Calculated properties

Sr2FeO2(BO3) (space group Ima2); r2SCAN+U; crystallographic density Dx: 4.93 g cm⁻³; decomposition energy ΔEd (compound minus competing phases): 42 meV/atom
tetragonal potassium calcium tantalum oxide (K2CaTa2O7) (space group I4/mmm); r2SCAN; crystallographic density Dx: 5.80 g cm⁻³; decomposition energy ΔEd (compound minus competing phases): 6 meV/atom; cohesive energy: 6.27 eV atom⁻¹